First-principles data

- Ga₈P₇As [#146], +2% biaxial strain parallel to (0001), zero out-of-plane strain: PBE+D3(BJ) (remark: doubtful: the gap is so narrow that the bands may be crossed or inverted) calculated VBM–CBM gap 0.1 eV
- MnCrAsCl [#156], under 4 GPa: MACE-MPA-0 (machine-learned potential) cell volume per atom 18 Å3/atom